Cu2SiSe3 (space group Cc) / r²SCAN / magnetic moment per atom: 0.00 μ_B/atom
Hf2Be3 (space group Cmcm) / r²SCAN (remark: the magnetic order is undecided) / magnetic moment per atom: 0.09 μ_B/atom
Ag3NiF6 (space group No. 14) / r2SCAN+U / magnetic moment per atom: 0.10 μ_B/atom
TiV5 (space group C2/m) / PBEsol / magnetic moment per atom: 0.00 μ_B/atom
RaBiO2Br (space group No. 63) / r2SCAN+rVV10 / magnetic moment per atom: 0.00 μ_B/atom
Rb2AlH5 (space group No. 123) / r²SCAN / magnetic moment per atom: 0.00 μ_B/atom
Y2Co3P4 (space group No. 115) / r²SCAN (remark: the magnetic order is undecided) / magnetic moment per atom: 0.08 μ_B/atom
Ni5CoS8 (space group No. 216) / r²SCAN / magnetic moment per atom: 0.04 μ_B/atom